formula, space group, system, method, remark, result
(101) surface of α-cristobalite SiO2 with 4.9 Q³ silanols/nm², -, "band of the O-H stretch of weakly hydrogen-bonded OH bonded to Si (2 modes per cell) at the reacting site before the step Zn-O-H* + HfCl4 → Zn-O-HfCl3* + HCl (earlier: ZnMe2 binds at O-H and loses Me as CH4, then H2O replaces the grafted group's Me with OH, releasing CH4), 1.6 nm² cell", DFT-PBEsol, "not checked against measurements; rough, from few k-points", "infrared intensity (per cell, summed over both in-plane directions) 1100 km/mol"
bond cleavage in CH3OH* yielding CH2OH* and H* on the (211) facet of Ir after preadsorption of 1.6 C5H4Et per nm², -, 1.82 nm² cell, harmonic transition-state theory on rev-vdW-DF2, "this method missed its lab check on clean surfaces' barriers; the barrier may be too high, as the path starts above the reactants' lowest state", "log10 of the forward rate constant in s⁻¹ (200 °C) 8.7; log10 of the forward rate constant in s⁻¹ (300 °C) 9.4; log10 of the forward rate constant in s⁻¹ (400 °C) 9.9; log10 of the backward rate constant in s⁻¹ (300 °C, per site at unit coverages) 2.9"
"amorphous mixed oxide of indium, gallium and zinc in the atomic proportions 2:1:2", -, "Ga atom (bonded to 5 O; 3.97 Å from the defect) at interstitial H (charge -1; as H on metal; nearest metals Zn at 1.7 Å, Zn at 1.8 Å, In at 3.0 Å, Ga at 3.0 Å and In at 3.2 Å)", LAK on r2SCAN geometries, "such values missed their lab check; a learned potential made the glass; usually not the lowest form at this charge; the sign means little, as η is near 1", quadrupole coupling C_Q of ⁷¹Ga 16.6 MHz
gaseous InMeBr2, -, name: dibromo(methyl)indium, G0W0@ωB97X-D3(BJ)//ωB97X-D3(BJ), not checked against measurements, "binding energy of occupied level 2 (counted from the highest, with levels of like energy grouped) 10.5 eV; binding energy of occupied level 3 (counted from the highest, with levels of like energy grouped) 11.0 eV; binding energy of occupied level 4 (counted from the highest, with levels of like energy grouped) 11.5 eV; binding energy of occupied level 5 (counted from the highest, with levels of like energy grouped) 14.3 eV; binding energy of occupied level 6 (counted from the highest, with levels of like energy grouped) 14.9 eV; binding energy of occupied level 7 (counted from the highest, with levels of like energy grouped) 22.7 eV"
oxygen vacancy with an added nitrogen atom near the interface of monoclinic HfO2(001) deposited on amorphous SiO2, -, 0.6 Å into the amorphous SiO2 from interface 1, TASK, one site in one model; the defect moves or rebonds away from this site; includes a wider rearrangement of the stack; the same calculation in HSE06 missed its lab check, transition level above valence band of monoclinic HfO2 (+1/-1) 1.94 eV
am-Ga2O3, -, "O atom (bonded to 3 Ga at 1.81 to 1.98 Å), defect-free, quenched sample 5", DFT-r2SCAN, such values missed their lab check; a learned potential made the glass, quadrupole coupling C_Q of ¹⁷O 5.83 MHz; field-gradient asymmetry η 0.43
polar orthorhombic HfO2 (space group Pca2_1) with 6.25% of the cations replaced by Y and 3.12% by Mo, -, "stress-free, one quasi-random Hf29Y2MoO64 cell, uniform polarization reversal through the tetragonal structure", r2SCAN+rVV10, this method missed its lab check; real films switch at far lower fields, intrinsic coercive field from the path's steepest slope (forward) 15.3 MV/cm; intrinsic coercive field from the path's steepest slope (backward) 13.8 MV/cm
gas-phase reaction Rh(C5H4CH3)(C6H8) + HCOOH → Rh(HCOO)(C6H8) + C5H5CH3, -, "MeCpH: 1-methylcyclopentadiene, chd: 1,3-cyclohexadiene", transition-state theory with Eckart tunneling on PBE0-D3(BJ)//ωB97X-D3(BJ), the same calculation in ωB97M-V missed its lab check on rates, "log10 of the rate constant in cm³ molecule⁻¹ s⁻¹ (100 °C, high-pressure limit) -29.7; log10 of the rate constant in cm³ molecule⁻¹ s⁻¹ (200 °C, high-pressure limit) -26.6; log10 of the rate constant in cm³ molecule⁻¹ s⁻¹ (300 °C, high-pressure limit) -24.5; log10 of the rate constant in cm³ molecule⁻¹ s⁻¹ (400 °C, high-pressure limit) -23.1"
H-covered Ge(110) with one adatom bound to each topmost Ge, -, "etch step (*Ge)(*GeH)2Ge(NH2) + HF(g) → (*Ge)(*GeH)GeF(NH2) + *GeH2 (HF breaking the Ge-Ge chain bond), 1.36 nm² cell", r2SCAN+rVV10, -, Ge-F distance at the transition state (a bond that the reaction forms) 2.09 Å; Ge-H distance at the transition state (a bond that the reaction forms) 1.68 Å; F-H distance at the transition state (a bond that the reaction breaks) 1.38 Å; Ge-Ge distance at the transition state (a bond that the reaction breaks) 3.01 Å; lower bound on the transition state's imaginary frequency 642 cm-1
rutile SnO2, P42/mnm, "Sb on Sn's site next to a vacancy of Sn, charge -2, spin 1/2, about C1 symmetry, nucleus: Sn with 6 O at 1.94 to 2.10 Å, 4.73 Å from the atom with the most spin", DFT-HSE06, not fully relaxed; the isotropic part lacks core polarization, principal ¹¹⁹Sn hyperfine value (smallest in size) 10.1 MHz; principal ¹¹⁹Sn hyperfine value (middle in size) 13.4 MHz; principal ¹¹⁹Sn hyperfine value (largest in size) 13.5 MHz
an intermediate of the gas-phase ligand exchange RhCl3 + Al(N(CH3)2)3 → Rh(N(CH3)2)Cl2 + Al(N(CH3)2)2Cl, -, "singlet, with both the old and the new bonds", ωB97X-D3(BJ), a ground state's spin is unsure, entropy at 298 K and 1 bar relative to the separated reactants -211.2 J/(mol K)
"amorphous mixed oxide of indium, gallium and zinc in the atomic proportions 3:2:1", -, "O atom (neighbours Zn at 1.99 Å (which has 4 O), In at 2.07 Å (6 O), In at 2.11 Å (6 O), In at 2.61 Å (5 O); 2.44 Å from the defect) at interstitial H (charge -1; as H on metal; nearest metals In at 1.8 Å, In at 1.9 Å, Zn at 3.0 Å, In at 3.2 Å and Ga at 3.2 Å)", DFT-r2SCAN, such values missed their lab check; a learned potential made the glass; usually not the lowest form at this charge; includes a lasting rearrangement of the glass, quadrupole coupling C_Q of ¹⁷O -3.58 MHz; field-gradient asymmetry η 0.79
(0001) surface of β-Si3N4 covered with NH2 (6.0 nm⁻²) and NH (6.0 nm⁻²), -, "reaction N-SiH(NMe2)2* + NH3 + NH3 → N-SiH(NH2)(NMe2)* + HNMe2 + NH3 (co-reactant's ligand exchange; following N-H* + SiH(NMe2)3 → N-SiH(NMe2)2* + HNMe2; the grafted Si is bonded to one NH of the surface), 1.50 nm² cell", transition-state theory on rev-vdW-DF2//r2SCAN+rVV10, r2SCAN+rVV10 missed its lab check on barriers, "log10 of the rate constant of crossing the barrier in s⁻¹ (from the adsorbed state, 100 °C) -10.0; log10 of the rate constant of crossing the barrier in s⁻¹ (from the adsorbed state, 200 °C) -6.0; log10 of the rate constant of crossing the barrier in s⁻¹ (from the adsorbed state, 300 °C) -3.5; log10 of the rate constant of crossing the barrier in s⁻¹ (from the adsorbed state, 400 °C) -1.7"
Mg_W substitutional defect at the (112) symmetric [1-10]-tilt grain boundary in C11b WSi2, -, "most stable site, one solute atom per 0.82 nm²", DFT-r2SCAN, -, shortest Mg-Si distance from the solute 2.63 Å; shortest Mg-W distance from the solute 3.40 Å; Voronoi volume of the Mg solute 16.8 Å³
InN (space group P6_3mc) doped with 8.9×10²⁰ cm⁻³ of Te replacing 2.78% of the N atoms, -, "periodic array of neutral dopants, at the undoped r2SCAN lattice, no spin-orbit coupling", DFT-r2SCAN, the same calculation in HSE06 missed its lab check, rise of the absorption edge (undoped host with as many electrons in jellium) 1.728 eV; optical effective mass (undoped host with as many electrons in jellium) 0.427 m_e; unscreened plasma energy (undoped host with as many electrons in jellium) 1.70 eV
wurtzite beryllia, -, "Vac_Be-mediated Ca_Be diffusion, path: the lowest for long-range travel within one plane, charge -2", DFT-r2SCAN, a rival form or path lies close; not checked against measurements, migration volume (positive if pressure raises the barrier) 1.8 Å³; slope of the migration barrier with tensile biaxial strain in the (001) plane 10 meV/%; slope of the migration barrier with tensile strain under uniaxial stress along [100] (minimum over orientations) -36 meV/%; slope of the migration barrier with tensile strain under uniaxial stress along [100] (maximum over orientations) 85 meV/%